DFT results

Formula; Space group; System; Theory; Energy relative to the unstrained cell [meV/atom]; Mean in-plane stress, positive in tension [GPa]
CaB2HfO6; R-3c; under biaxial strain of -3.6% in the (0001) plane; SevenNet-0 (machine-learned potential); 21.89; -8.519
MgCu2SiSeTe3; Cm; +1.5% biaxial strain in the (001) plane; r2SCAN; 2.403; 0.967